DFT results

[harmonic transition-state theory on r²SCAN+rVV10//rev-vdW-DF2] decomposition of HCOOH* to HCOO* + H* over Rh(111) in the presence of coadsorbed cyclopentadienyl (Cp) at 1.3 nm⁻², 1.57 nm² cell (remark: the same calculation in rev-vdW-DF2 missed its lab check on clean surfaces' barriers; the slab's lower magnetic state isn't used): log10 k_fwd (s⁻¹) at 200 °C = 11.9, log10 k_fwd (s⁻¹) at 300 °C = 12.0, log10 k_fwd (s⁻¹) at 400 °C = 12.2, base-10 logarithm of the per-site reverse rate constant in s⁻¹ at 300 °C and unit coverages = 3.5
[harmonic transition-state theory on RPBE//rev-vdW-DF2] the reaction IrCp(CO)2* → IrCp(CO)* + CO* on Ir(111) (remark: an adsorbate's ring lies on the surface, and has nearly left its metal): log10 k_fwd (s⁻¹) at 200 °C = 13.0, log10 k_fwd (s⁻¹) at 300 °C = 13.1, log10 k_fwd (s⁻¹) at 400 °C = 13.1
[harmonic transition-state theory on rev-vdW-DF2] dissociation of adsorbed SiH3Cl into adsorbed SiH2Cl and adsorbed H on the Si-terminated (011) surface of MnP-type RhSi (b < a < c setting) precovered with 10.1 F per nm², 1.58 nm² cell (remark: this method missed its lab check on clean surfaces' barriers; the surface itself rearranges; the layer rearranges into a lower form than its reference; an adsorbed state may be short-lived; the layer has a lower arrangement that the search missed; the saddle has no imaginary mode on a rigid slab; counts from the reactant's rearranged layer; may include a further rebuilding of the surface; the saddle is mainly another motion than the bond's breaking): log10 k_fwd (s⁻¹) at 200 °C = 11.1, log10 k_fwd (s⁻¹) at 300 °C = 11.2, log10 k_fwd (s⁻¹) at 400 °C = 11.2
[harmonic transition-state theory on rev-vdW-DF2] AlH3I* → AlH3* + I* step on Al-terminated D0₂₃-ZrAl3(110) (remark: this method missed its lab check on barriers): log10 k_fwd (s⁻¹) at 200 °C = 11.7, log10 k_fwd (s⁻¹) at 300 °C = 11.8, log10 k_fwd (s⁻¹) at 400 °C = 11.9, base-10 logarithm of the per-site reverse rate constant in s⁻¹ at 300 °C and unit coverages = 8.7
[harmonic transition-state theory on rev-vdW-DF2] reaction Ru(CH2CHCHCH2)(PhEt)* → Ru(CH2CHCHCH2)* + PhEt* on Ru(10-11), PhEt: ethylbenzene (remark: this method missed its lab check on barriers; an adsorbate's ring lies on the surface, and has nearly left its metal): log10 k_fwd (s⁻¹) at 200 °C = 11.3, log10 k_fwd (s⁻¹) at 300 °C = 11.5, log10 k_fwd (s⁻¹) at 400 °C = 11.6
[harmonic transition-state theory on rev-vdW-DF2] the reaction MoO2Cl2* → MoOCl2* + O* on Mo(321) precovered with 5.4 Al per nm², 1.11 nm² cell (remark: this method missed its lab check on clean surfaces' barriers; it may split as it lands; may be too fast, as any rise to the separated fragments isn't counted): log10 k_fwd (s⁻¹) at 200 °C = 8.5, log10 k_fwd (s⁻¹) at 300 °C = 9.3, log10 k_fwd (s⁻¹) at 400 °C = 9.9
[harmonic transition-state theory on r²SCAN+rVV10//rev-vdW-DF2] reaction Ru(tmm)(CO)3* → Ru(tmm)(CO)2* + CO* on Al-terminated RuAl(100) precovered with 6.2 CH3 per nm², 1.61 nm² cell, tmm: trimethylenemethane (remark: the same calculation in rev-vdW-DF2 missed its lab check on clean surfaces' barriers; DFT didn't follow the whole path; may be too fast, as any rise to the separated fragments isn't counted): log10 k_fwd (s⁻¹) at 200 °C = -3.8, log10 k_fwd (s⁻¹) at 300 °C = -1.3, log10 k_fwd (s⁻¹) at 400 °C = 0.4, log₁₀ of the reaction probability per gas-surface collision at 300 °C, without blocking by the layer = -12.4
[harmonic transition-state theory on r²SCAN+rVV10//rev-vdW-DF2] the reaction SiCH3* → CH3* + Si* on Ni-terminated δ-Ni2Si(100) (axes b < a < c) precovered with 2.9 PF3 per nm², 1.05 nm² cell (remark: the same calculation in rev-vdW-DF2 missed its lab check on clean surfaces' barriers): log10 k_fwd (s⁻¹) at 200 °C = -1.4, log10 k_fwd (s⁻¹) at 300 °C = 1.2, log10 k_fwd (s⁻¹) at 400 °C = 3.0, base-10 logarithm of the per-site reverse rate constant in s⁻¹ at 300 °C and unit coverages = 4.7
[harmonic transition-state theory on rev-vdW-DF2] the reaction Hf(NH2)CpCl3* + H* → Hf(NH2)CpCl2* + HCl* on Hf/N-terminated HfN(100) (remark: this method missed its lab check on barriers; a reactant or product has no intact minimum): log10(kf/s⁻¹) at 200 °C, per site at unit coverages = -23.0, log10(kf/s⁻¹) at 300 °C, per site at unit coverages = -16.7, log10(kf/s⁻¹) at 400 °C, per site at unit coverages = -12.2
[harmonic transition-state theory on r²SCAN+rVV10//rev-vdW-DF2] the reaction SiH2Cl2* → SiHCl2* + H* on Ni/Si-terminated NiSi(111) precovered with 6.9 Cl per nm², 1.16 nm² cell (remark: the same calculation in rev-vdW-DF2 missed its lab check on clean surfaces' barriers): log10 k_fwd (s⁻¹) at 200 °C = 4.8, log10 k_fwd (s⁻¹) at 300 °C = 6.0, log10 k_fwd (s⁻¹) at 400 °C = 6.9, log₁₀ of the reaction probability per gas-surface collision at 300 °C, without blocking by the layer = -6.8
[harmonic transition-state theory on r²SCAN+rVV10//rev-vdW-DF2] dissociation of adsorbed CHCHCHC into adsorbed CCHCHC and H on Mo/Si-terminated tetragonal MoSi2(110) (remark: the same calculation in rev-vdW-DF2 missed its lab check on barriers): log10 k_fwd (s⁻¹) at 200 °C = 5.9, log10 k_fwd (s⁻¹) at 300 °C = 7.2, log10 k_fwd (s⁻¹) at 400 °C = 8.1, base-10 logarithm of the per-site reverse rate constant in s⁻¹ at 300 °C and unit coverages = 5.6
[harmonic transition-state theory on RPBE//rev-vdW-DF2] reaction Al(C2H5)3* → Al(C2H5)2* + C2H5* on Al-terminated γ-TiAl(110) precovered with 6.6 I per nm², 1.37 nm² cell (remark: the surface itself rearranges; may include a further rebuilding of the surface; only an estimate, as no saddle converged; may be too fast, as any rise to the separated fragments isn't counted; the reactant is unbound in this method, so this means little): log10 k_fwd (s⁻¹) at 200 °C = -13.1, log10 k_fwd (s⁻¹) at 300 °C = -9.0, log10 k_fwd (s⁻¹) at 400 °C = -6.1
[harmonic transition-state theory on optB88-vdW//rev-vdW-DF2] Ni(iPr-amd)2* → Ni(CH3CH(CH3)NC(CH3)NC(CH3)CH3)(iPr-amd)* + H* on Al/Ni-terminated NiAl(110) at a CH3 precoverage of 7.3 nm⁻², 1.64 nm² cell, iPr-amd: N,N'-diisopropylacetamidinate (remark: the same calculation in rev-vdW-DF2 missed its lab check on clean surfaces' barriers; may be too fast, as any rise to the separated fragments isn't counted): log10 k_fwd (s⁻¹) at 200 °C = -0.2, log10 k_fwd (s⁻¹) at 300 °C = 2.0, log10 k_fwd (s⁻¹) at 400 °C = 3.5, log₁₀ of the reaction probability per gas-surface collision at 300 °C, without blocking by the layer = -5.1
[harmonic transition-state theory on optB88-vdW//rev-vdW-DF2] reaction Ti(HCl)CpNCl* → TiCpNCl* + HCl* on N/Ti-terminated TiN(100) (remark: the same calculation in rev-vdW-DF2 missed its lab check on barriers; no saddle was found on the path; a reactant or product has no intact minimum): log10 k_fwd (s⁻¹) at 200 °C = 11.2, log10 k_fwd (s⁻¹) at 300 °C = 11.7, log10 k_fwd (s⁻¹) at 400 °C = 12.1
[harmonic transition-state theory on RPBE//rev-vdW-DF2] reaction Al(EtCp)(CH3)* → Al(CH3)* + (EtCp)* on Al/Ir-terminated IrAl(110) (remark: an adsorbate's ring lies on the surface, and has nearly left its metal): log10 k_fwd (s⁻¹) at 200 °C = 9.8, log10 k_fwd (s⁻¹) at 300 °C = 10.4, log10 k_fwd (s⁻¹) at 400 °C = 10.8
[harmonic transition-state theory on rev-vdW-DF2] reaction Ti(CH3)2Cp2* → Ti(CH3)Cp2* + CH3* on Si-terminated C54-TiSi2(111) precovered with 13.2 H per nm², 1.82 nm² cell (remark: this method missed its lab check on clean surfaces' barriers; the surface itself rearranges; the layer rearranges into a lower form than its reference; the layer has a lower arrangement that the search missed; counts from the reactant's rearranged layer; the top may be too high, as its layer is in a higher form than the reactant's; the search may have missed a lower arrangement of the layer; may include a further rebuilding of the surface; only an estimate, as no saddle converged; may be too fast, as any rise to the separated fragments isn't counted): log10 k_fwd (s⁻¹) at 200 °C = 2.7, log10 k_fwd (s⁻¹) at 300 °C = 4.3, log10 k_fwd (s⁻¹) at 400 °C = 5.4